Calculated properties

RuAl (space group Pm3̄m), in uniaxial strain normal to (111), lateral lattice held / r2SCAN meta-GGA (remark: run without spin, though a magnetic state lies lower at the highest stress) / minimum eigenvalue of the acoustic tensor at 12% tensile strain: 45.0 GPa / minimum eigenvalue of the acoustic tensor at 15% tensile strain: 27.9 GPa
AlN (space group P6₃mc), wurtzite structure, in shear on (11-20) along [0001], other stresses relaxed / r2SCAN meta-GGA (remark: past the first instability in r2SCAN) / minimum eigenvalue of the acoustic tensor at 28% shear strain: -21.2 GPa
Ru (space group P6₃/mmc), in uniaxial strain normal to (11-20), lateral lattice held / r2SCAN meta-GGA (remark: past the first instability in r2SCAN) / minimum eigenvalue of the acoustic tensor at 12% tensile strain: 52.4 GPa / minimum eigenvalue of the acoustic tensor at 15% tensile strain: 12.8 GPa
NiAl (space group Pm3̄m), under a constant hydrostatic pressure of 8 GPa, in tension along [111], other stresses relaxed, stress and strain counted from the hydrostatic state / r2SCAN meta-GGA (remark: past the first instability in r2SCAN) / minimum eigenvalue of the acoustic tensor at 15% tensile strain: 16.7 GPa / minimum eigenvalue of the acoustic tensor at 17.5% tensile strain: 11.8 GPa / minimum eigenvalue of the acoustic tensor at 20% tensile strain: 6.9 GPa